| Compound | Symmetry | Theory | Result |
|---|---|---|---|
| monoclinic Cu1 O5 Ta1 Ti1 | C2/m | DFT (r2SCAN) | B0 106 GPa |
| orthorhombic Cs2 K1 Nb1 Se4 | P2_12_12_1 | HSEsol | atomic volume 36.3 A^3/atom |
| orthorhombic Cu1 Ni4 Se5 | Cmcm | r²SCAN+rVV10 | atomic volume 15.9 A^3/atom |
| BiOF | P213 | a fit to the RPA's screening (on r²SCAN's bands) | screening wave vector 1.27 Å⁻¹ |
| orthorhombic Cr1 F8 Ti1 | Cmm2 | r²SCAN+U+rVV10 | atomic volume 11.8 A^3/atom |
| tetragonal Bi3 Hf1 Pb1 Pt4 Y3 | P-4m2 | DFT (r2SCAN) | atomic volume 24.4 A^3/atom |
| V2SiSe5 | P-1 | r²SCAN+rVV10 | ΔHf -0.71 eV per atom |
| orthorhombic Ga1 Tc2 Th2 | Immm | DFT (r2SCAN) | ΔHf -0.24 eV per atom |